Task: estimate the hybrid DFT (HSE06) result for Al-site Ge (Ge_{Al}) in Al3As4In in P-43m (ordered alloy).
Answer: distance from the Ge atom to its nearest neighbour, As (charge +1) 2.46 Å, displacement of the Ge atom from the lattice site (charge +1) 0.00 Å, distance from the Ge atom to its nearest neighbour, As (charge -1) 2.63 Å and displacement of the Ge atom from the lattice site (charge -1) 0.03 Å